Crystal & Symmetry & Case & Method & Result \\
\hline
monoclinic BaRbSbSe4 & P2_1/m & - & r²SCAN+rVV10 & Rb 4p orbital occupancy per atom 6.0; occupied Rb 4p band centre relative to the VBM -10.42 eV; Ba 5p orbital occupancy per atom 6.0; occupied Ba 5p band centre relative to the VBM -12.27 eV; Sb 5s orbital occupancy per atom 1.4; occupied Sb 5s band centre relative to the VBM -10.29 eV \\
monoclinic Fr3CoO3 (francium cobalt oxide) & P2_1/m & - & r²SCAN+U+rVV10 & formation energy -1.35 eV atom⁻¹ \\
tetragonal AgNa2PSe4 & I-4 & - & r²SCAN+rVV10 & effective mass of conduction electrons within the a–b plane 1.2 m₀; electron mass parallel to the c-axis 0.81 m₀ \\
tetragonal K4Cu3Br10 (potassium copper bromide) & I4/mmm & - & r²SCAN+rVV10 & volume magnetization μ_0M 0.011 T; spin polarization ratio at the Fermi level -15 % \\
orthorhombic intermetallic MgRuZn4 & Immm & Ru-99 Moessbauer spectrometry & r²SCAN & Ru IS vs. Ru metal -0.65 mm/s; e²qQ for Ru 0.28 mm/s; principal EFG component V_zz at the Ru site 3.55 ×10²¹ V/m²; asymmetry parameter η of the Ru EFG tensor 0.63 \\
monoclinic RbSrTiCl6 (rubidium strontium titanium chloride) & Cc & - & r²SCAN+U+rVV10 & Sr NQCC (absolute value) 20.7 MHz; highest Sr NQR frequency 3.40 MHz; principal EFG component V_zz at the Ti site 8.92 ×10²¹ V/m²; asymmetry parameter η of the Ti EFG tensor 0.13; Ti NQCC (absolute value) 53.2 MHz; highest Ti NQR frequency 11.4 MHz \\
rhombohedral KPdSb2 (potassium palladium antimonide) & R3m & - & r²SCAN+rVV10 & spectral reflectance R(λ) at 450 nm 43 %; spectral reflectance R(λ) at 550 nm 48 %; spectral reflectance R(λ) at 633 nm 45 %; spectral reflectance R(λ) at 650 nm 45 % \\
rhombohedral CsK2TlBr6 (cesium potassium thallium bromide) & R3 & - & HSE & calculated band gap 2.92 eV \\
LaNb(PO4)2(SO4) & Cc & - & r²SCAN & band gap pressure coefficient 36.3 meV/GPa; calculated band gap volume deformation potential -2.25 eV; calculated slope of the minimum direct gap vs. ln(V/V_0) -2.25 eV; K 61.9 GPa \\
cubic BaY2O4 (barium yttrium oxide) & Fd-3m & - & r²SCAN shifted to the HSE06 gap & direct absorption onset at α = 10 μm⁻¹ 5.70 eV; α_dir(589 nm) 0.00 per μm; η_max of an ideal 0.5 μm thick solar cell (direct transitions only) 0.0 % \\
Ca4AgCd3 & R-3m & - & r²SCAN & volume-normalised absorption cross-section of a small spherical particle in water over 400–700 nm 37 μm²/μm³; volume-normalised absorption cross-section of a small spherical particle in water over 700–1350 nm 4.7 μm²/μm³ \\
orthorhombic H2IRbS & Pmma & - & r²SCAN+rVV10 & formation energy -0.76 eV atom⁻¹ \\
monoclinic NaPaF5 (sodium protactinium fluoride) & C2/c & - & HSE & calculated smallest valence-to-conduction band separation at the same k-point 3.51 eV \\
tetragonal intermetallic TaFe2Ni9 & P4/mmm & - & r²SCAN & mean Ta Bader volume 12.2 Å3; mean Fe Bader volume 10.2 Å3; mean Ni Bader volume 11.4 Å3 \\
rhombohedral Na7US6 (sodium uranium sulfide) & R3 & - & r²SCAN shifted to the HSE06 gap & ordinary index n_o at 589 nm (E ⊥ c) 2.11; refractive index n_c at 589 nm 2.08 \\
hexagonal CaO9P3Tl & P-6c2 & - & r²SCAN & principal EFG component V_zz at the P site -7.64 ×10²¹ V/m²; asymmetry parameter η of the P EFG tensor 0.87 \\